Computed values

| compound | symmetry | system | theory | remark | result | observed |
|---|---|---|---|---|---|---|
| layered perovskite Ca3Ti2O7 | - | at 5 gigapascals | DFT (r2SCAN) | - | volume 11.6 Å³/atom | - |
| MgNiN | P4/mmm | - | DFT (LDA) | doubtful: the average over energy may be far from the value at the Fermi level itself, and can even change the other way | density of states within about 0.2 eV of the Fermi level 0.648 states/eV per atom | - |
| Fe5CoNi | Cm | -4.5% biaxial strain in the (100) plane, other dimensions held | GAM | - | magnetic moment 2.35 μB/atom | - |
| Ta2CrS6 | P-31m | - | HSE06+D3(BJ) | - | density of states within about 0.2 eV of the Fermi level 0.162 states/eV per atom; spin polarisation near the Fermi level -97.45 %; largest spin moment on one atom 2.791 μB | - |
| ordered MnPt5As0.5P0.5 | I4/mmm | ISPIN = 1 | DFT (PBEsol) | - | volume 14.9 Å³/atom | - |
| HfTiLiCuSn4 | Pmm2 | - | DFT (PBEsol) | - | density of states within about 0.2 eV of the Fermi level 0.546 states/eV per atom | - |
| Mg2TeCl2 | P-3m1 | - | r2SCAN+D3(BJ) | - | volume 23.8 Å³/atom | - |
| ZrSnSi2O8 | I-4 | (001) biaxial strain, ε∥ = +3%, ε⊥ = 0 | DFT (PBEsol) | - | onset of strong absorption (10 per μm) 3.167 eV; reflectance at 589 nm 16.25 %; refractive index at 589 nm 2.350; extinction coefficient at 589 nm 0.000; refractive index at 193 nm 2.501; extinction coefficient at 193 nm 0.921 | - |
| TaPd3Si5 | Imm2 | on the lattice of TaNi3Si5 | DFT (r2SCAN) | - | density of states within about 0.2 eV of the Fermi level 0.445 states/eV per atom | - |
| MoMnFeGa | P-43m | - | HISS | - | theoretical smallest direct gap 0.296 eV | - |
| Ta5Cr3 | P4/mmm | - | PET-OMat-S (machine-learned potential) | - | formation energy -0.03 eV/atom | - |
| BaCuTe2 | P4/nmm | ε_biax = +1% in the (001) plane | MS2 | - | density of states within about 0.2 eV of the Fermi level 0.257 states/eV per atom | - |
| IrCu6 | R-3m | -1% strain applied along the [0001] axis | DFT (PBEsol) | - | volume 11.8 Å³/atom | - |
| C18H14N2O2Te2 | P2_1/c | - | rVV10 | - | formation energy -0.07 eV/atom | - |
| CuC2N3 (copper(I) dicyanamide) | Pnma | at 12 gigapascals | DFT (LDA) | - | theoretical smallest direct gap 2.127 eV | - |
| ordered BaCaZnAs0.5P0.5Bi | Cm | - | DFT (r2SCAN) | - | formation energy -1.02 eV/atom | - |
| In2Al4P3Sb3 | P3m1 | - | SG4 | - | formation energy -0.13 eV/atom | - |
| PtCuNi2Al4 | Amm2 | - | DFT (r2SCAN) | - | density 7.914 g/cm³; mean distance to the nearest neighbour 2.522 Å; lattice constant a 2.979 Å; lattice constant b 5.865 Å; lattice constant c 11.63 Å; mean distance from the Cu site to its 8 nearest neighbours 2.555 Å | - |
| K4WO5 | I4 | - | DFT (r2SCAN) | - | theoretical smallest direct gap 3.963 eV | - |
| tetragonal strontium hafnate | I4/mcm | - | optB88-vdW | - | theoretical band gap 4.12 eV | SrHfO3 (cubic perovskite, Pm-3m): band gap 6.1 eV |
| L12 titanium trialuminide | - | ε_biax = -1.5% in the (001) plane | DFT (r2SCAN) | - | density 3.534 g/cm³; mean distance to the nearest neighbour 2.754 Å; shortest distance from Al to its first shell of neighbours 2.754 Å; longest distance from Al to its first shell of neighbours 2.788 Å; strain normal to the (001) plane 0.943 % | unstrained TiAl3 (I4/mmm): density 3.3 g/cm³ |
| ordered Hf0.25Zr0.5Ti0.25O2 | C222 | ε_biax = +1.5% in the (010) plane | hybrid DFT (HSE06) | - | theoretical smallest direct gap 4.367 eV | - |
| Rb5AgAs2 | R-3m | - | DFT (PBEsol) | - | hole mass (harmonic mean over directions) 1.081 m_e; shear modulus (Hill average) 6.76 GPa; Young's modulus (Hill average) 17.91 GPa; elastic constant C11 30.24 GPa; elastic constant C12 15.21 GPa | - |
| Lu6AsS4 | Cmcm | - | DFT (PBEsol) | - | formation energy -1.69 eV/atom | - |